| crystal | system | theory | remark | result |
|---|---|---|---|---|
| hydrogenated amorphous silicon, with 10% H (modelled as H12Si108) | reaction Si-Si + H2O → Si-OH + H-Si of one molecule with one Si-Si bond, at one 2.43 Å bond picked for a low transition state and for a low product, with the attacked Si bonded to 4 Si, and the leaving Si to 4 Si at angles of 62°, 91° and 119° to the bond, in the product | r2SCAN+rVV10 | a learned potential made the glass | r(Si_attacked···Si_leaving) 3.43 Å; Si–O distance (attacked atom to the molecule's O) 1.68 Å; internuclear distance r from the transferred H to the O of the attacking molecule 5.11 Å; interatomic distance between the departing Si and the migrating H 1.50 Å |
| a-SiC:H (42 at.% H, Si40C44H60) | reaction Si-Si + NH3 → Si-NH2 + H-Si of one molecule with one Si-Si bond, at one 2.39 Å bond picked for a low transition state, with the attacked Si bonded to 2 C and 2 Si, and the leaving Si to 1 H, 2 C and 1 Si at angles of 98°, 116° and 116° to the bond, in the product | r2SCAN+rVV10 | the glass is a bond-switching model | r(Si_attacked···Si_leaving) 3.60 Å; Si–N distance (attacked atom to the molecule's N) 1.74 Å; internuclear distance r from the transferred H to the N of the attacking molecule 2.37 Å; interatomic distance between the departing Si and the migrating H 1.48 Å |
| a-SiOₓ (x = 1.5, Si44O66 model) | reaction Si-Si + H2O → Si-OH + H-Si of one molecule with one Si-Si bond, at one 2.42 Å bond picked for a low transition state and for a low product, with the attacked Si bonded to 2 O and 2 Si, and the leaving Si to 2 O and 2 Si at angles of 102°, 111° and 117° to the bond, in the product | r2SCAN+rVV10 | the glass is a bond-switching model | r(Si_attacked···Si_leaving) 3.57 Å; Si–O distance (attacked atom to the molecule's O) 1.63 Å; internuclear distance r from the transferred H to the O of the attacking molecule 2.41 Å; interatomic distance between the departing Si and the migrating H 1.48 Å |
| amorphous Si52N56H16 (a model of Si-rich SiN:H at 13 at.% H concentration) | reaction Si-Si + H2O → Si-OH + H-Si of one molecule with one Si-Si bond, at one 2.58 Å bond picked as typical, with the attacked Si bonded to 3 N and 1 Si, and the leaving Si to 3 N and 1 Si at angles of 100°, 117° and 123° to the bond, with the molecule beside it, before it reacts | r2SCAN+rVV10 | the glass is a bond-switching model | r(Si_attacked···Si_leaving) 2.54 Å; Si–O distance (attacked atom to the molecule's O) 2.82 Å; internuclear distance r from the transferred H to the O of the attacking molecule 0.99 Å; interatomic distance between the departing Si and the migrating H 3.43 Å |